Simulation summary

freestanding (001)-oriented Hf₀.₅Zr₀.₅O₂ thin film 6 cation layers thick, cut from the ferroelectric orthorhombic Pca2_1 phase, P along c, Hf and Zr in alternate planes, 1×2 periodicity, 2 OH⁻ on the positive polar surface and 2 H⁺ on the negative polar surface, doping 2 Sm_Hf and 1 V_O per 53 Å², dopant sites in the central layers / r2SCAN+rVV10 (remark: not checked against measurements; the doped film is only metastable; includes a rearrangement of a face) / ΔE_sol for host + bixbyite Sm₂O₃ → Sm-doped host + monoclinic HfO₂ -0.042 eV per Sm
clean C(100)-(2×1) diamond with symmetric dimers, etch step CF4(g) → CF3 (on 1 C) + F (on 1 C) (CF4 breaking its C-F bond), simulation cell of 1.01 nm² / rev-vdW-DF2//r2SCAN+rVV10 (remark: not checked against measurements; its electronic state is in doubt; r2SCAN+rVV10's magnetism here may be an artefact) / barrier height ΔE‡ above the adsorbed pre-reaction complex 1.93 eV / E_TS (relative to separated reactants) 1.74 eV / backward barrier 3.45 eV / ΔE‡_overall (maximum of E_j − E_i with state j after state i) 1.93 eV
Ga₂O₃ in the amorphous phase, O atom (neighbours Ga at 1.81 Å (which has 4 O), Ga at 1.86 Å (5 O), Ga at 2.15 Å (5 O)), quenched, defect-free, sample ID 6, 1 eV broadening applied, energy calibrant: measured ZnO peak / LAK with a full core hole on r2SCAN geometries (remark: not checked against measurements; a learned potential made the glass) / O K-edge XAS peak cross-section (1st of 4 peaks) 1.08 Mb / O K-edge XANES peak height (absolute cross section, 2nd of 4 peaks) 0.89 Mb / O K-edge NEXAFS cross section at the 3rd of 4 maxima 0.83 Mb / O K-edge XAS peak cross-section (peak 4 of 4) 0.38 Mb
substitutional P on the Ta site in amorphous Ta₄₀W₃₅Si₂₅, arithmetic mean over sites / r²SCAN (remark: not checked against measurements; a learned potential made the glass; only 2 sites gave a value) / formation energy of the substitutional atom, bulk P and Ta references 1.17 eV
substitutional F on the O site in amorphous In-Zn-O (In:Zn = 1:5), O site originally coordinated by four Zn atoms at 1.93, 1.99, 2.04 and 2.07 Å / DD-PBE0 (remark: a learned potential made the glass; not checked against measurements; one site in one model) / reaction energy for filling the oxygen vacancy with ½F₂ (charge state 0 → +1, Fermi level at the CBM, negative if favorable) -5.19 eV / reaction energy for filling the oxygen vacancy with ½F₂ (charge state +2 → +1, Fermi level at the CBM, negative if favorable) -4.93 eV
Si(100)-(2×1), with one OH and one H on each dimer, and every OH on the same side of the row, band of the Si-O stretch of OH bonded to Si (mixed with the motion of the slab's own bonds; 4 modes per cell), 1.2 nm² cell / GGA-PBEsol (remark: not checked against measurements; rough, from few k-points) / I_IR per cell (in-plane, x + y) 310 km/mol
non-crystalline SiOCN with 11 atom % H (represented by Si₄₀O₄₀N₁₈C₁₀H₁₄), reaction Si-O + HBr → Si-Br + H-O of one molecule with one Si-O bond, one site selected for low final-state energy, d(Si–O) = 1.67 Å, ∠Si–O–Si = 153°, attacked Si with 3 O and 1 C neighbors, leaving O with 2 Si / r2SCAN+rVV10 (remark: this method missed its lab check on reaction energies; the glass is a bond-switching model) / Δ_rG at 25 °C and gas partial pressures of 1 bar each 0.23 eV / Δ_rG at 400 °C and gas partial pressures of 1 bar each 0.79 eV / Δ_rG at 900 °C and gas partial pressures of 1 bar each 1.51 eV
clean AlN(000-1)-2×2 with Al adatoms, neutral Y atom on Al's site, 1.00 nm² cell / ωB97M-V//r2SCAN+rVV10 (remark: r2SCAN+rVV10 missed its lab check) / segregation energy from the sixth atomic layer to an adatom site, negative if favourable -3.20 eV / E_seg(6→2), negative = favourable -2.62 eV / ΔE_seg (L6 → L4), <0 favourable -0.06 eV
OH-terminated a-SiO₂, 4.1 OH/nm², etch step (*O)3SiF + HF(g) → (*O)2SiF2 + *OH (HF breaking the Si-O back bond), bonded neighbors of one Si in the initial state: F (1.58 Å), O (1.60 Å), O (1.61 Å), O (1.63 Å), lateral cell area 1.45 nm² / HSE06-D3(BJ)//r2SCAN+rVV10 (remark: r2SCAN+rVV10 missed its lab check on barriers; one patch of a glass that a learned potential made; one site of one small amorphous model; the reference surface relaxed to a lower form; the surface is metastable, as it has a lower form) / barrier height measured from the adsorbed state 1.43 eV
clean Ru(0001), band of the rock of CH3 bonded to three Ru (2 modes per cell) at the reacting site after the step NMe2* → NMe* + CH3* (earlier: NMe2 is adsorbed alone), in-plane cell area of 1.0 nm² / r2SCAN+rVV10 (remark: such values missed their lab check in r2SCAN+rVV10; the product may have lower forms) / ν̃_harm of the band's lowest-wavenumber component 453 cm-1 / ω_harm (highest mode of the band) 478 cm-1
CpH(ads) → Cp(ads) + H(ads) on Rh(100) / rev-vdW-DF2 (remark: not checked against measurements) / reaction energy with each species adsorbed separately -0.73 eV
vacuum-separated ZrO₂ (001) slab containing 6 cation layers and constructed from the monoclinic structure (space group P21/c), Ta,N co-doped 2×1 cell, 1 Ta on Zr and 1 N on O per 54 Å² cell, bare, dopants in the outermost cation layer / r2SCAN on r2SCAN+rVV10 geometries (remark: the same calculation in r2SCAN+rVV10 missed its lab check) / E_seg (vs. film center, < 0 favorable) -0.670 eV per Ta